Compound, Space group, Method, Volume per atom [Å³ per atom]
Mo12Al3Ir, Fm-3, GGA-PBEsol, 15.0